compound	system	functional	remark	result
HCOOH adsorbed on Ir(211) precovered with 1.8 CH2CHCH2 per nm²	1.09 nm² cell	r²SCAN+rVV10//rev-vdW-DF2	the same calculation in rev-vdW-DF2 missed its lab check on clean surfaces	adsorption energy (negative if bound) -1.32 eV; change in adsorption energy from the clean surface (positive if weaker) 0.03 eV
RhCp(CO)2 adsorbed on Rh(111) precovered with 7.6 CO per nm²	1.57 nm² cell	r²SCAN+rVV10//rev-vdW-DF2	the same calculation in rev-vdW-DF2 missed its lab check on clean surfaces; the slab's lower magnetic state isn't used	adsorption energy (negative if bound) -3.41 eV
Pt(MeCp)Me3 adsorbed on chlorinated rutile TiO2(110), with 2.6 terminal Cl and 2.6 bridging Cl per nm²	coverage 0.87 per nm², intact	r²SCAN+rVV10	not checked against measurements; depends on the slab's thickness	adsorption energy (negative if bound) -1.04 eV
C₂H₂ on Al-terminated NiAl(100)	-	RPBE//rev-vdW-DF2	the same calculation in rev-vdW-DF2 missed its lab check	adsorption energy (negative if bound) -2.53 eV; formation energy (against CH4(g) and H2(g)) 2.00 eV
Si₃H₈ adsorbed on the CH₃-precovered, Si-terminated C54-TiSi₂(111) surface (10.3 CH₃/nm²)	1.36 nm² cell	r²SCAN+rVV10//rev-vdW-DF2	the same calculation in rev-vdW-DF2 missed its lab check on clean surfaces; the surface itself rearranges; it may split as it lands; the layer has a lower arrangement that the search missed; may include a further rebuilding of the surface	adsorption energy (negative if bound) -0.44 eV
W(CO)₆ adsorption complex on clean Cu(100)	coverage 0.99 per nm², intact	r²SCAN+rVV10	this method missed its lab check; at best metastable, as a reacted form is lower in r2SCAN+rVV10	adsorption energy (negative if bound) -0.50 eV
ZnEt2 adsorbed on fluorinated rutile SnO2(110), with 4.7 terminal F and 4.7 bridging F per nm²	coverage 0.78 per nm², intact	r²SCAN+rVV10	not checked against measurements; the gap nearly closes, so it's sensitive to the cell and method; depends on the slab's thickness; at best metastable, as a reacted form is lower in r2SCAN+rVV10	adsorption energy (negative if bound) -1.72 eV
ZrCl₄ adsorbate on Si(111) with a complete Si–F termination layer	coverage 0.87 per nm², intact	rev-vdW-DF2//r²SCAN+rVV10	not checked against measurements; an idealized termination; at best metastable, as a reacted form is lower in r2SCAN+rVV10	adsorption energy (negative if bound) -0.29 eV
trimethylgallium adsorbed on an adsorbate-free Re(0001) surface	coverage 0.95 per nm², intact	rev-vdW-DF2	the same calculation in r2SCAN+rVV10 missed its lab check; at best metastable, as a reacted form is lower in r2SCAN+rVV10	adsorption energy (negative if bound) -1.48 eV
ZnEt2 adsorbed on Ge(100)-(2×1), with one SH and one H on each dimer, and every SH on the same side of the row	coverage 0.78 per nm², intact	rev-vdW-DF2//r²SCAN+rVV10	not checked against measurements; at best metastable, as a reacted form is lower in r2SCAN+rVV10	adsorption energy (negative if bound) -0.55 eV
SiH₃N(CH₃)₂ on the Si-terminated (110) surface of Mo₃Si precovered with 8.9 Cl/nm²	1.35 nm² cell	r²SCAN+rVV10//rev-vdW-DF2	the same calculation in rev-vdW-DF2 missed its lab check on clean surfaces	adsorption energy (negative if bound) -0.52 eV
CH3 adsorbed on Si-terminated tetragonal MoSi2(112) precovered with 4.0 N(CH3)2 per nm²	1.24 nm² cell	optB88-vdW//rev-vdW-DF2	the same calculation in rev-vdW-DF2 missed its lab check on clean surfaces	adsorption energy (negative if bound) -2.41 eV; change in adsorption energy from the clean surface (positive if weaker) 0.41 eV
iPrOH adsorbed on bare monoclinic HfO2(001)	coverage 0.95 per nm², intact	HSE06-D3//r²SCAN+rVV10	the surface is metastable, as it has a lower form; at best metastable, as a reacted form is lower in r2SCAN+rVV10; a bond of the surface opens	adsorption energy (negative if bound) -2.40 eV
atomic I adsorbed on Al/Cu-terminated θ-CuAl2(101)	-	optB88-vdW//rev-vdW-DF2	the same calculation in rev-vdW-DF2 missed its lab check	adsorption energy (negative if bound) -2.86 eV; formation energy (against HI(g) and H2(g)) -1.78 eV
AsH3 adsorbed on a free monolayer of WSe2	coverage 0.66 per nm², intact	rev-vdW-DF2//r²SCAN+rVV10	not checked against measurements	adsorption energy (negative if bound) -0.18 eV
MoOCl₃ adsorbed on the Mo(110) surface precovered with 10.7 × 10^14 Si atoms/cm²	1.12 nm² cell	r²SCAN+rVV10//rev-vdW-DF2	the same calculation in rev-vdW-DF2 missed its lab check on clean surfaces; the surface itself rearranges	adsorption energy (negative if bound) -2.81 eV